[SevenNet-l3i5 (machine-learned potential)] AlB2-type ScB2 in #191, uniaxially strained by +1% along [11-20] (remark: without LO-TO splitting): highest zone-center phonon frequency = 578 cm-1
[MS2] monoclinic MoVTaSi6 in #3: density of states within about 0.2 eV of the Fermi level = 0.375 states/eV per atom
[vdW-DF] rhombohedral Ga2AlScN4 in #160: volume = 10.3 Å³/atom
[SevenNet-0+D3(BJ) (machine-learned potential)] tetragonal Ga5In2N7 in #119, ε_biax = +1.6% in the (001) plane: volume = 12.8 Å³/atom
[rev-vdW-DF2] trigonal Cu3VTi2 in #156, at a pressure of 4 GPa: calculated band gap = 0.00 eV
[SCAN] WC-type NbN in P-6m2 (remark: doubtful: it includes the strain energy of another functional's geometry): energy relative to the rocksalt structure = -241.5 meV/atom
[PBEsol] orthorhombic Zn2CdO3 in #71: lattice constant a = 3.093 Å, lattice constant b = 4.502 Å, lattice constant c = 9.394 Å, density = 7.392 g/cm³, mean distance to the nearest neighbour = 2.125 Å
[PBEsol] cubic TiF2 in #225: bulk modulus = 125 GPa
[HSE06@PBE] orthorhombic AlGa2P3 in #44, +6.75% [001]/[100] shear strain: calculated band gap = 1.86 eV
[PET-MAD-S 1.6 (machine-learned potential)] monoclinic Ti2Ag5F13 in #12, ε_biax = +1% in the (001) plane: energy relative to the unstrained cell = 0.655 meV/atom, mean in-plane stress, positive in tension = 0.775 GPa
[HSEsol] tetragonal SnTiSr2O6 in #123: calculated smallest direct gap = 3.726 eV
[PET-OMAD-S (machine-learned potential)] rhombohedral VTi3C2N2 in #166, uniaxially strained by -1.6% along [0001]: volume = 9.2 Å³/atom